crystal & space group & system & functional & result \\
\hline
monoclinic Ag$_{2}$HgSnS$_{3}$Te(010) surface & Cm & 4.1 Å film & BEEF-vdW & ionisation energy 5.99 eV \\
orthorhombic ordered Ga$_{0.2}$Al$_{0.8}$N & Immm & - & LAK & hole eff. mass (directional harmonic avg.) 0.671 m₀ \\
orthorhombic Cu$_{4}$Sn$_{3}$Bi & Pmm2 & - & SG4 & near-Fermi-level density of states (DOS, window half-width ≈ 0.4 eV) 0.367 states/eV per atom \\
rhombohedral Cr$_{4}$SbSe$_{8}$ & R$\bar{3}$m & - & hybrid DFT (HSE06) & max. atomic spin moment m$_{s}$ 3.269 μB \\
orthorhombic Li2RuSnO6 & Pnn2 & - & DFT (r2SCAN) & mean atomic volume 10.8 Å³/atom \\
FePt8 & I4/mmm & (100) surface, 8.3 Å film & DFT (r2SCAN) & E$_{surf}$ 2.24 J/m² \\
monoclinic VNbO$_{4}$(110) surface & C2/c & 8.8 Å film & r2SCAN+D3(BJ)-ATM & net spin moment 0.33 μB/atom \\
tetragonal ZrV$_{4}$Ru$_{5}$(110) surface & P4/mmm & 6.3 Å film & hybrid DFT (HSE06) & theoretical energy gap 0.00 eV \\